First-principles data

At the rev-vdW-DF2 level, titanium triselenide (space group Pcca) shows a formation energy of -0.84 eV atom⁻¹.

At the r2SCAN+rVV10 level, AuGa₆Br₆Cl₅ (space group P1) shows a formation energy of -0.91 eV atom⁻¹.

According to DFT-r2SCAN, Tl2MgRh3O8 (space group P63/mmc) has a formation energy of -1.14 eV atom⁻¹.

According to DFT-r2SCAN, CsTaWO6 (space group Imma) has a formation energy of -2.73 eV atom⁻¹.

At the DFT-r2SCAN level, La₂TbAu₂As₄ (space group P4/nmm) shows a formation energy of -1.13 eV atom⁻¹.

According to DFT-r2SCAN, MgAlIO₆ (space group P4₂nm) has a formation energy of -1.77 eV atom⁻¹.

At the r2SCAN+U level, PtTi2O6 (space group Pnma) shows a formation energy of -2.35 eV atom⁻¹.

At the DFT-r2SCAN level, Sc₂Ti₁₉Al₃₉ (space group Pmmm) shows a formation energy of -0.45 eV atom⁻¹.

According to DFT-r2SCAN, Pd₄VMo₇N₆ (space group R3m) has a formation energy of -0.47 eV atom⁻¹.

According to DFT-r2SCAN, Y₂Co₉Si (space group Immm) has a formation energy of -0.18 eV atom⁻¹.

According to DFT-r2SCAN, Ni₇Ge₃ (space group C2/m) has a formation energy of -0.22 eV atom⁻¹.

According to r2SCAN+rVV10, SrPdCu (space group Imma) has a formation energy of -0.35 eV atom⁻¹.

According to r2SCAN+rVV10, ZrTiFeNiSb₂ (space group R3m) has a formation energy of -0.64 eV atom⁻¹.

At the DFT-r2SCAN level, BiTi3O6 (space group P-1) shows a formation energy of -2.91 eV atom⁻¹.

According to DFT-r2SCAN, ScZr11N16 (space group Cm) has a formation energy of -1.74 eV atom⁻¹.

According to DFT-r2SCAN, CaNi₃Zn₈ (space group I4₁/amd) has a formation energy of -0.23 eV atom⁻¹.